- reaction RuCp2* + H* → Ru(Cp)* + CpH* on Ru(0001) precovered with 7.5 H per nm², cell cross-section 1.59 nm^2: r2SCAN+rVV10//rev-vdW-DF2 (remark: the same calculation in rev-vdW-DF2 missed its lab check on clean surfaces' barriers; the path may rise further; only an estimate, as no saddle converged) activation barrier from the separately adsorbed reactants 2.11 eV
- reaction Mo(N(CH3)2)* + H* → Mo* + HN(CH3)2* on Mo/N-terminated β-Mo2N(001): RPBE//rev-vdW-DF2 (remark: the saddle is only one stage's, and another may be higher; DFT didn't follow the whole path) activation barrier from the separately adsorbed reactants 1.07 eV
- surface step Mo(CH3)I3* + H* → MoI3* + CH4* on the (110) face of molybdenum: rev-vdW-DF2 (remark: this method missed its lab check; the path may rise further; only an estimate, as no saddle converged) activation barrier from the separately adsorbed reactants 0.98 eV
- the reaction MoF2* + H* → MoF* + HF* on Si-terminated Mo3Si(110): r2SCAN+rVV10//rev-vdW-DF2 (remark: the same calculation in rev-vdW-DF2 missed its lab check; the saddle is only one stage's, and another may be higher; DFT didn't follow the whole path) activation barrier from the separately adsorbed reactants 1.31 eV